Calculated properties

A surface Al atom (bonded to F and 3 N; 1.8 Å below the adsorbate-free surface's top heavy atom; Al-F 1.66 Å, Al-N 1.87 to 1.90 Å; one of 2 alike) beside intact adsorbed AlCl3 on F/AlN(0001) at θ = 0.75 F per surface Al (adsorbate coverage of 1.00 per nm²) was studied in PBEsol ΔSCF on r2SCAN+rVV10 geometries (remark: its lab check passed, but had no case like this; the slab has an unscreened polarization field; partly dissociated, with a bond stretched by over 18%; the slab's own field lowers the top's lines by roughly 0.55 eV against the substrate's; its calibration, in a metal, may not carry over; at best metastable, as a reacted form is lower; a bond of the surface opens), where its Al 2p3/2 binding energy (referenced to the vacuum level of the adsorbate-free surface, calibrated to one measured line) equals 79.40 eV.
A surface Al atom (bonded to 9 Al, and to Zr of the adsorbate; 0.1 Å above the adsorbate-free surface's top heavy atom; one of 2 alike) beside intact adsorbed Zr(NMe2)4 on adsorbate-free Al(111) (adsorbate coverage of 0.91 per nm²) was studied in PBEsol ΔSCF on r2SCAN+rVV10 geometries (remark: its lab check passed, but had no case like this), where its Al 2p3/2 binding energy (referenced to the Fermi level, calibrated to one measured line) equals 72.51 eV and its E_B(Al 2p3/2) − E_B(substrate Al 2p3/2) equals -0.14 eV.